Computed values

Task: estimate the transition-state theory on r²SCAN+rVV10 result for the reaction PH3(g) + Cl* → PH2* + HCl(g) (exchange with a surface group; the two bonds swap partners) at a surface Si atom on Cl-covered Si(110) (1.25 nm² cell) (remark: not checked against measurements; includes the strain of a crowded layer).
Answer: log10 of the gas-surface reaction rate in s⁻¹ per free site at a reactant gas pressure of 1 Torr and 400 °C -22.3, log10 of the gas-surface reaction rate in s⁻¹ per free site at a reactant gas pressure of 1 Torr and 600 °C -16.8, log10 of the gas-surface reaction rate in s⁻¹ per free site at a reactant gas pressure of 1 Torr and 800 °C -13.3 and log10 of the gas-surface reaction rate in s⁻¹ per free site at a reactant gas pressure of 1 Torr and 1000 °C -10.9

Task: estimate the transition-state theory on rev-vdW-DF2//r²SCAN+rVV10 result for the etch step (*O)Si(OH)3 + H2O(g) → *OH + Si(OH)4(g) (H2O breaking the last Si-O back bond, with a neighbouring group of the surface as the proton's relay; once the site has reacted with 2 H2O) on amorphous SiO2 with 4.1 OH per nm² (at the Si that starts bonded to O at 1.62, O at 1.63, O at 1.63 and O at 1.63 Å, whose 1.63 Å bond breaks, 1.45 nm² cell) (remark: r2SCAN+rVV10 missed its lab check on barriers; one patch of a glass that a learned potential made; one site of one small amorphous model; the surface is metastable, as it has a lower form).
Answer: log₁₀[r(1 Torr, 25 °C)/s⁻¹] for reaction from the gas phase (r per free site) -13.3, log₁₀[r(1 Torr, 250 °C)/s⁻¹] for reaction from the gas phase (r per free site) -7.4, log₁₀[r(1 Torr, 600 °C)/s⁻¹] for reaction from the gas phase (r per free site) -4.3, base-10 logarithm of the first-order rate constant in s⁻¹ for reaction of the adsorbed reactant at 25 °C -13.3, base-10 logarithm of the first-order rate constant in s⁻¹ for reaction of the adsorbed reactant at 250 °C -2.9 and base-10 logarithm of the first-order rate constant in s⁻¹ for reaction of the adsorbed reactant at 600 °C 2.5

Q: What does transition-state theory on RPBE//r²SCAN+rVV10 give for the etch step H2O2(g) → H2O (near the surface, with no covalent bond to it) + O (on its neighbour Ge and the site's own Si), with the surface's Ge-Si parted (the first reaction of H2O2 near the Si-Ge dimer bond of (*Ge)2(*GeH)SiH) on Si0.5Ge0.5(100)-(2×1), with one H on each dimer atom (at a site where one Si atom starts bonded to H at 1.49, Ge at 2.38, Ge at 2.39, Ge at 2.44 Å, 1.22 nm² cell) (remark: r2SCAN+rVV10 missed its lab check on barriers; another bond may react more easily; one random arrangement of the alloy)?
A: The log10 of the rate of passing over the activation barrier in s⁻¹ per available site, gas reactant at 1 Torr, 25 °C is -13.6, the log10 of the rate of passing over the activation barrier in s⁻¹ per available site, gas reactant at 1 Torr, 250 °C is -6.6 and the log10 of the rate of passing over the activation barrier in s⁻¹ per available site, gas reactant at 1 Torr, 600 °C is -2.8.